Calculated properties

Crystal	Symmetry	System	Method	Remark	Result
Gd2Mn2Si5Ge	Amm2	-	DFT (PBEsol)	-	DOS within ~0.2 eV of EF 0.574 states/eV per atom; spin polarization around the Fermi energy -5.81 %; isotropic shear modulus μ (Hill approximation) 55.24 GPa; modulus of elasticity (Hill average) 143.2 GPa; maximum local spin moment 6.955 Bohr magnetons; ν (Hill average) 0.296
Ga6NbTi	P4/mmm	-	DFT-LDA	-	DOS within ~0.2 eV of EF 0.223 states/eV per atom
Mn2SrSb2	P-3m1	biaxially strained by -2% in the (0001) plane	DFT (PBEsol)	not the ground state	DOS within ~0.2 eV of EF 1.155 states/eV per atom; spin polarization around the Fermi energy -47.59 %; maximum local spin moment 3.096 Bohr magnetons; energy relative to the unstrained structure 3.984 meV atom⁻¹; ⟨σ∥⟩ (tension positive) -1.183 GPa
V2SiMoC4	P3m1	-	mBEEF	-	DOS within ~0.2 eV of EF 0.489 states/eV per atom